rev-vdW-DF2 run on C2H4 adsorbed on Al-terminated θ-CuAl2(001) precovered with 10.9 O per nm², 1.46 nm² cell (remark: the surface itself rearranges; the layer rearranges into a higher form than its reference, and a lower one may exist; the layer has a lower arrangement that the search missed; may include a further rebuilding of the surface) finished: smallest bond length between C of the adsorbate and Al of the surface = 1.98 Å, maximum C-H bond length within the adsorbate = 1.12 Å, internal C-C bond length of the adsorbate = 1.53 Å